DFT results

The (11-20) surface of CdZn4S5 in R3m (3.8 Å film) was studied in DFT (PBE) (remark: doubtful: it includes the strain energy of another functional's geometry), where its γ_surf equals 0.39 J/m2.

Within AM05, B(i)^{×} in hexagonal Au2InGa2 in #194 (30-atom simulation cell, with respect to the elemental phases) (remark: doubtful: it includes the strain energy of another functional's geometry) is found to have an E_f of 2.31 eV.

Within DFT (PBE), ZnSnO3 in C2/m is found to have a one-third of the trace of the high-frequency dielectric tensor of 4.433 and a directionally averaged long-wavelength refractive index of 2.106.

a (11-20)-oriented trigonal NbSi3C4 surface in #156 (4.7 Å thick film) was studied in DFT (PBEsol), where its workfunction equals 4.63 eV.